{"formula": "Sn₂GeS₂Se₄", "case": "As atom occupying a Se lattice site (site 1 of 4) in a sheet, 12.5% As-doped", "xc": "PBEsol", "distance between the outermost atomic planes [Å]": 3.453, "average distance from the impurity site to the 3 nearest atoms [Å]": 2.437, "change in the in-plane area per atom [%]": 1.807}
{"formula": "GeSc₂Te₄", "sg": "I4̄m2, no. 119", "case": "(100) facet, film 5.9 angstroms in thickness", "xc": "PET-OMAD-S (machine-learned potential)", "specific surface energy [J/m2]": 0.24}
{"formula": "zinc telluride", "case": "slab model of the (101̄0) surface, roughly 11 Å in thickness, outermost Te sites occupied by Se", "xc": "PBE", "E_vac − E_VBM [eV]": 5.38}
{"formula": "Na₂Au₃", "sg": "Immm, no. 71", "case": "(100) facet, film 7.1 angstroms in thickness", "xc": "PBE+D3(BJ)", "average DOS within approximately ±0.2 eV of the Fermi level [states/eV per atom]": 0.376}
{"formula": "thenardite (sodium sulfate)", "sg": "Fddd, no. 70", "case": "(010) facet, film 9.8 angstroms in thickness", "xc": "HSE03", "computed band-gap energy [eV]": 5.86}
{"formula": "Hf₃W₃C₅", "sg": "Cm, no. 8", "xc": "revPBE", "remark": "doubtful: it includes the strain energy of another functional's geometry", "E_f [eV per atom]": -0.51}
{"formula": "BiSbSe₃", "sg": "Cc, no. 9", "xc": "rSCAN", "remark": "doubtful: it includes the strain energy of another functional's geometry", "E_f [eV per atom]": -0.26}
{"formula": "NbW₂Mo₃", "sg": "Cmm2, no. 35", "xc": "PET-OMat-S (machine-learned potential)", "cell volume per atom [Å3/atom]": 16.3}